r²SCAN predicts that NiIrBe2 [Fm-3m] has a mass per unit volume of 11.42 g/cm^3, an energy relative to competing phases of -72 meV/atom, an E_coh per atom of 5.44 eV per atom and a total DOS at the Fermi energy of 0.24 per eV per atom. GGA-PBEsol predicts that Cs2Nb3Sn5I [P-6m2] has a mass per unit volume of 5.37 g/cm^3 and a total DOS at the Fermi energy of 0.51 per eV per atom.